Calculated properties

At the ωB97X-D3(BJ) level, gaseous MoCl5(py)⁺ (singlet, cation of: pentachloro(pyridine)molybdenum) shows a zero-point energy of 2.728 eV.
At the harmonic transition-state theory on RPBE//rev-vdW-DF2 level, the reaction Co(CO)3(NO)* → Co(CO)2(NO)* + CO* on the Co/Si termination of CoSi(100) precovered by H at 12.8 per nm² (1.17 nm² surface supercell) (remark: the layer rearranges into a higher form than its reference, and a lower one may exist; an adsorbed state may be short-lived; it may split as it lands; the barrier may be far too high, as the top wasn't joined to the reactant; no saddle, as the path falls straight to the products; may be too fast, as any rise to the separated fragments isn't counted; the reactant is unbound in this method, so this means little) shows a decadic logarithm of the forward rate coefficient in s⁻¹ at 200 °C of 10.1, a decadic logarithm of the forward rate coefficient in s⁻¹ at 300 °C of 10.5 and a decadic logarithm of the forward rate coefficient in s⁻¹ at 400 °C of 10.8.
According to r2SCAN + T-matrix, As substituting for O in ZnInGaO4 [#160] (ordered approximation, O position with 1 Ga + 3 Zn in the first coordination shell, net defect charge -1) (remark: not checked against measurements; the defect's scattering is probably a little low; a charged defect's resonance can depend on the cell's size; the change in the bonds probably reaches beyond the atoms calculated; the real, disordered material conducts heat much less well) has a lowest phonon scattering resonance frequency (sharp or broad) from phase-shift analysis of 2.1 THz.
At the RPBE on r2SCAN geometries level, La migration by the vacancy mechanism in Ru2Al3 [I4/mmm] (on Al's site, paired with a vacancy of Al) (remark: the same calculation in r2SCAN missed its lab check) shows a Q at fixed vacancy concentration of 0.93 eV.
According to DD-RSH-CAM, interstitial C in GaAl3P4 [P-43m] (an ordered alloy) (remark: a lower state may be missing; this method missed its lab check on levels) has a 300 K emission peak width (FWHM) for capture of a CBM electron by the +1 charge state of 0.40 eV.
According to HSE06, vanadium substituting for Ga in monoclinic Ga2O3 (charge +1, spin 1/2, on the Ga site with 6 O at a mean 2.00 Å, about Cs symmetry, nucleus: O with 2 Ga at 1.87 to 2.01 Å and 1 V at 1.88 Å, 1.88 Å from the atom with the most spin, mean of 2 alike) has an oxygen-17 hyperfine interaction tensor eigenvalue closest to zero of -4.80 MHz, a ¹⁷O HFC principal value Aii (second largest in magnitude) of 7.02 MHz, a principal component of A(¹⁷O) with the largest absolute value of 14.0 MHz and a core spin-polarisation contribution to A_iso(¹⁷O) of -1.39 MHz.
According to CCSD(T)//ωB97X-D3(BJ), gaseous ZrCl4(CO) (name: carbonyltetrachlorozirconium) (remark: not checked against measurements) has a first vertical ionization energy of 11.62 eV, an IP_ad of 10.65 eV, a vertical electron affinity of 1.14 eV, an EA (adiabatic) of 1.91 eV and a vertical electron detachment energy of the anion of 2.63 eV.
According to HSE06 on r2SCAN+rVV10 geometries, HfS2 in space group P-3m1 doped to 6.2×10²⁰ cm⁻³ with Br on the S sublattice (2.08% of sites) (layered bulk, neutral dopants in a periodic supercell, undoped r2SCAN+rVV10 lattice parameters, without SOC) (remark: this method missed its lab check) has a Drude effective mass in the c direction of the dopant-free host with the same number of electrons in rigid bands of 3.99 m_e and an optical effective mass for E ⊥ c (pure host, rigid bands, equal electron count) of 0.468 m_e.
According to LAK ΔSCF on r2SCAN geometries, an In atom (neighbours O at 2.08, 2.09, 2.11, 2.16 and 2.29 Å; nearest metal Ga at 3.00 Å; 2.31 Å from the defect) at an O vacancy (charge +2; the missing O was bonded to 2 In and 2 Ga; nearest metals Ga at 2.1 Å, In at 2.3 Å, Ga at 2.4 Å, In at 2.7 Å and Ga at 3.3 Å) in amorphous phase of In-Ga-Zn-O with 2:3:1 cation stoichiometry (remark: not checked against measurements; a learned potential made the glass; without the cell's charged background, about 0.2 eV higher per unit of positive charge) has an In 3d BE shift vs. mean In BE of the defect-free film of 0.50 eV.
At the r2SCAN+rVV10 level, the reaction N2H4 → NHNH2* + H* (dissociative adsorption) on bare Cu(111) (0.88 nm² cell) shows a d(H–N) at the TS (bond cleaved) of 1.64 Å and a lower limit of the transition-state imaginary frequency of 951 cm-1.
At the optB86b-vdW level, a bilayer of GaSe-type GaInSe2 (Se-In-Ga-Se from the bottom) on SnSe2 in AbC CaaC stacking (stacking listed bottom to top, anions in uppercase, layers strained to a common in-plane lattice constant) (remark: not checked against measurements) shows an electrostatic potential step Δφ across the slab (vacuum above minus below) of 240.3 mV.
At the RPBE on rescaled rev-vdW-DF2 geometries level, Al-terminated NiAl(100) with one Al atom in the surface plane replaced by S (remark: the same calculation in rev-vdW-DF2 missed its lab check on pure metals; the clean slab may be magnetic; metastable, as the impurity lies over 1 eV lower away from the site) shows a substitution energy of S for Al (S referenced to gas-phase H2S minus H2, Al to solid Al) of 0.56 eV.
According to r2SCAN, an O atom (bonded to 2 In and 2 Zn; 1.84 Å from the defect) at interstitial H (charge +1; as a hydroxyl; nearest metals In at 2.4 Å, Zn at 2.4 Å, In at 2.7 Å, Zn at 2.7 Å and In at 2.7 Å) in amorphous In-Zn-O with In:Zn = 1:1 (remark: not checked against measurements; a learned potential made the glass; without the cell's charged background, about 0.2 eV higher per unit of positive charge; with the core hole its sign may differ) has an initial-state chemical shift of the O 1s binding energy from its mean in the defect-free film of -0.38 eV and a defect-induced initial-state shift in the O 1s binding energy of the same atom of 0.21 eV.
According to r2SCAN with HSE06 band edges, Rh substituting for Zr in zircon-type ZrSiO4 (remark: less sure for a partly filled d or f shell; the host's gap may be too narrow) has a charge-state transition level (-/2-) referenced to the VBM of 4.27 eV and a charge-state transition level (-/2-) under the CBM of 2.18 eV.
At the transition-state theory with Eckart tunneling on PW6B95-D3(BJ)//ωB97X-D3(BJ) level, the gas-phase ligand-exchange reaction WH2(O)F2 + BH3 → WH3(O)F + BH2F (remark: not checked against measurements; in ωB97M-V at 300 °C it's limited by collisions, so only an upper bound; overstated, as the saddle lies below the reactants) shows a log10 k_HPL at 100 °C (k in cm³/molecule/s) of -9.2, a log10 k_HPL at 200 °C (k in cm³/molecule/s) of -9.2, a log10 k_HPL at 300 °C (k in cm³/molecule/s) of -9.1 and a log10 k_HPL at 400 °C (k in cm³/molecule/s) of -9.1.
At the HSE06 on r2SCAN geometries level, an O atom (neighbours In at 2.04 Å (which has 6 O), In at 2.10 Å (5 O), In at 2.10 Å (6 O); 2.81 Å from the defect) at an O vacancy holding one H (charge +1; as H on metal; the missing O was bonded to 2 In, 1 Ga and 1 Zn; nearest metals Ga at 1.7 Å, In at 2.2 Å, In at 2.3 Å, Zn at 2.7 Å and Ga at 3.2 Å) in amorphous phase of In-Ga-Zn-O with 3:1:1 cation stoichiometry (remark: such values missed their lab check; a learned potential made the glass; includes a lasting rearrangement of the glass) shows a C_Q (e²qQ/h) of ¹⁷O of 4.77 MHz and an asymmetry parameter η of the electric field gradient tensor of 0.72.
At the HSE06 ΔSCF on r2SCAN+rVV10 geometries level, an F atom (in F4S; bonded to S; F-S 1.63 Å) of reacted SF6 (split into F4S (on La) and 2 × F (on La)) on clean hexagonal La2O3(0001) (coverage = 0.83/nm2) (remark: not checked against measurements; other products may be lower; a little less sure, as it converged slowly) shows a F 1s core-electron binding energy shift (ΔCEBE) relative to F bound to S in an isolated SF6 molecule of -3.14 eV.
According to HSE06, an N vacancy plus F close to the interface between Si3N4 and a polar face of Al0.25Ga0.75N (site in Al0.25Ga0.75N, distance to interface 1 = 3.9 Å, Al0.25Ga0.75N(0001) metal face next to Si3N4) (remark: one site in one model) has a net spin magnetic moment in charge state 0 of 0.00 μB, a shortest bond length of the F atom, to Ga, charge state 0 of 1.866 Å and an IAO-based partial atomic charge on F at total charge 0 of -0.46 e.
At the r2SCAN ΔSCF on r2SCAN+rVV10 geometries level, a Ga atom (in C4H10Ga; bonded to 2 C, and to 2 N and Al of the surface) of reacted GaEt3 (split into C4H10Ga (on Al and N) and C2H5 (on Al)) on bare (10-10) face of AlN (coverage = 1.08/nm2) (remark: not checked against measurements; other products may be lower) shows a Ga 2p3/2 chemical shift relative to Ga bonded to 3 C in gaseous triethylgallium of -0.67 eV, an initial-state part of the Ga 2p3/2 shift (relative to Ga bonded to 3 C in gaseous GaEt3) of 0.65 eV and a final-state (screening) part of the Ga 2p3/2 shift (relative to Ga bonded to 3 C in gaseous GaEt3) of -1.32 eV.
According to PBEsol on r2SCAN geometries, an extra Bi atom in amorphous TiN (relaxed from the largest voids, mean over sites) (remark: not checked against measurements; a learned potential made the glass) has a solution energy with bulk bismuth as the reference state of 1.82 eV.
According to DD-PBE0 on HSE06 geometries, Ti substituting for Hf paired with Al substituting for Si in hafnon (HfSiO4) (charge +1, spin 1, about C1 symmetry, nucleus: O with 1 Si at 1.65 Å, 1 Hf at 2.18 Å and 1 Ti at 2.29 Å, 4.03 Å from the atom with the most spin) has an isotropic hyperfine parameter a for ¹⁷O of -33.7 MHz, an anisotropic ¹⁷O hyperfine coupling constant b (A∥ = a + 2b) of -26.5 MHz and a local spin population from Voronoi analysis of 0.319 electrons.
According to r2SCAN, an O atom (bonded to 2 Ga and 1 Zn; 3.08 Å from the defect) at interstitial H (charge +1; as a hydroxyl; nearest metals Ga at 2.3 Å, Ga at 2.6 Å, In at 2.7 Å, Zn at 3.0 Å and Ga at 3.2 Å) in amorphous phase of In-Ga-Zn-O with 1:4:1 cation stoichiometry (remark: such values missed their lab check; a learned potential made the glass; the sign means little, as η is near 1) has a C_Q (e²qQ/h) of ¹⁷O of 4.76 MHz and an asymmetry parameter η of the electric field gradient tensor of 0.95.
At the r2SCAN ΔSCF on r2SCAN+rVV10 geometries level, a C atom (in C2H8N, which has no bond to the surface; bonded to 3 H and N; one of 2 alike) of reacted HNMe2 (turned into C2H8N (with H from the slab, with no bond to the surface)) on α-quartz SiO2(10-10) with 7.6 vicinal ≡Si-OH per nm² (coverage = 0.76/nm2) (remark: its lab check passed, but had no case like this; other products may be lower) shows a C 1s core-level binding energy (CLBE, from the surface's pre-adsorption vacuum level, aligned to one measured peak) of 292.60 eV.
According to DD-r2SCAN, N substituting for Se in 2H-WSe2 [#194] (net magnetization 1 μB (q = 0), 0 μB (q = -1)) (remark: such barriers missed their lab check, and real ones can be far lower) has a Marcus barrier for hole capture in charge state -1 of 1.18 eV.